Simulation summary

Formula; Space group; System; Functional; Remark; Result; expt.
triclinic MgHgS2; No. 1; zinc at the magnesium position (site 1 of 2), 1 out of 8; r²SCAN; -; "lattice constant a 4.096 Å; lattice constant b 7.036 Å; lattice constant c 7.079 Å; mean distance from the doped site to its 4 nearest neighbours 2.352 Å; change in volume per atom -0.900 %"; -
AuCu8; -; (101) film, ~10 Å thick ({311} of the parent cubic lattice); PBEsol; -; "lattice constant a 7.711 Å; lattice constant b 8.523 Å; mean distance to the nearest neighbour 2.452 Å; height between the outermost atoms 8.445 Å"; -
NiAl5; I4/mcm; -; r²SCAN; -; "lattice constant a 6.173 Å; lattice constant c 9.745 Å"; -
orthorhombic WNiSi; No. 62; -; r²SCAN; -; "lattice constant a 6.027 Å; lattice constant b 3.588 Å; lattice constant c 6.955 Å; density 11.95 g/cm³; mean distance to the nearest neighbour 2.361 Å; shortest distance between two atoms 2.259 Å"; -
orthorhombic MnCo5Ga6; No. 71; -; PBEsol; -; "lattice constant a 3.995 Å; lattice constant b 5.808 Å; lattice constant c 12.00 Å"; -
tetragonal NbRu5NiAl5; No. 119; -; r²SCAN; -; "lattice constant a 4.246 Å; lattice constant c 17.95 Å"; -
triclinic In2HgTe2; No. 2; -; PBEsol; -; "lattice constant a 4.256 Å; lattice constant b 6.099 Å; lattice constant c 11.51 Å"; -
triclinic AgPS4; No. 2; selenium at the phosphorus position, 1 out of 6; r²SCAN+D3(BJ); -; "lattice constant a 5.863 Å; lattice constant b 6.874 Å; lattice constant c 7.506 Å; mean distance from the doped site to its 4 nearest neighbours 2.425 Å; change in volume per atom -2.429 %"; -
MgRh2Zn3Si2; P3m1; -; r²SCAN; -; "lattice constant a 4.062 Å; lattice constant c 8.352 Å"; -
W3MoS5Te3; Pm; -; r²SCAN+D3(BJ); -; "lattice constant a 5.695 Å; lattice constant b 3.296 Å; lattice constant c 13.21 Å"; -
monoclinic RuPS; No. 14; -; HSE06; -; "lattice constant a 5.696 Å; lattice constant b 5.743 Å; lattice constant c 5.767 Å; density 6.177 g/cm³; mean distance to the nearest neighbour 2.236 Å; β of the conventional cell 110.7 °"; density = 6.04 g/cm³ (arsenopyrite type, 298 K, X-ray density)
Mo2VSe6; Cm; -; r²SCAN+D3(BJ); -; "lattice constant a 12.77 Å; lattice constant b 3.313 Å; lattice constant c 9.937 Å; density 6.588 g/cm³; mean distance to the nearest neighbour 2.495 Å; β of the conventional cell 120.7 °"; -
Ta3Mo; Imma; -; r²SCAN; -; "lattice constant a 3.258 Å; lattice constant b 4.592 Å; lattice constant c 18.57 Å; density 15.28 g/cm³; mean distance to the nearest neighbour 2.796 Å; shortest distance between two atoms 2.743 Å"; -
monoclinic Pd3Au7; No. 12; -; r²SCAN; -; "lattice constant a 14.58 Å; lattice constant b 4.080 Å; lattice constant c 5.732 Å; β of the conventional cell 102.0 °"; -
orthorhombic ScIn2N3; No. 71; -; r²SCAN; -; "lattice constant a 3.269 Å; lattice constant b 4.652 Å; lattice constant c 9.711 Å; density 7.122 g/cm³; mean distance to the nearest neighbour 2.285 Å; mean distance from Sc to its 6 nearest neighbours 2.287 Å"; -
TiCr; P63/mmc; Fe substituting for Cr, 1 in 18; r²SCAN; -; "lattice constant a 4.860 Å; lattice constant c 8.250 Å; mean distance from the doped site to its 6 nearest neighbours 2.453 Å; change in volume per atom -0.372 %"; -
triclinic Ba2LaRuO6; No. 2; bromine at the ruthenium position, 1 out of 4; r²SCAN; not the ground state; "lattice constant a 6.039 Å; lattice constant b 6.037 Å; lattice constant c 6.075 Å; mean distance from the doped site to its 6 nearest neighbours 2.003 Å; change in volume per atom 0.541 %"; -
monoclinic Y3Sc5N8; No. 8; carbon at the nitrogen position (site 4 of 8), 1 out of 16; r²SCAN; -; "lattice constant a 21.63 Å; lattice constant b 3.300 Å; lattice constant c 5.717 Å; mean distance from the doped site to its 6 nearest neighbours 2.344 Å; change in volume per atom 0.776 %"; -
LaPtGe2; P21/m; Al substituting for Ge (3-fold site), 1 in 16; PBEsol; -; "lattice constant a 4.360 Å; lattice constant b 4.409 Å; lattice constant c 8.887 Å; mean distance from the doped site to its 3 nearest neighbours 2.473 Å; change in volume per atom 0.214 %"; -
Pb8S5Se3; P2/m; Br substituting for Se (site 1 of 2), 1 in 6; r²SCAN; -; "lattice constant a 7.442 Å; lattice constant b 8.572 Å; lattice constant c 7.465 Å; mean distance from the doped site to its 6 nearest neighbours 3.199 Å; change in volume per atom 1.175 %"; -
double perovskite MgLa2GeO6; -; -; r²SCAN; -; "lattice constant a 5.519 Å; lattice constant c 13.33 Å"; -
LaNiSiN; P4/nmm; -; r²SCAN; -; "lattice constant a 3.829 Å; lattice constant c 8.320 Å"; -
VGa3; I4/mmm; Hg substituting for Ga (site 2 of 2), 1 in 27; r²SCAN; -; "lattice constant a 3.709 Å; lattice constant c 8.483 Å; mean distance from the doped site to its 12 nearest neighbours 2.796 Å; change in volume per atom 1.417 %"; -
chalcopyrite CuBS2; -; palladium at the copper position, 1 out of 8; r²SCAN; -; "lattice constant a 5.041 Å; lattice constant c 8.940 Å; mean distance from the doped site to its 4 nearest neighbours 2.332 Å; change in volume per atom 0.916 %"; -